First-principles data

vdW-DF3-opt1 gives V2Mo5 (C2/m, monoclinic) (remark: doubtful: it includes the strain energy of another functional's geometry) a heat of formation of -0.11 eV atom⁻¹. HSE06 hybrid DFT gives zircon scandium vanadate a heat of formation of -3.05 eV atom⁻¹. TPSS predicts that Y4HfN5 (I4/m, tetragonal) (remark: doubtful: it includes the strain energy of another functional's geometry) has a heat of formation of -1.86 eV atom⁻¹. MACE-MPA-0 (machine-learned potential) gives PtGeTe (Pca21, orthorhombic) a heat of formation of -0.47 eV atom⁻¹.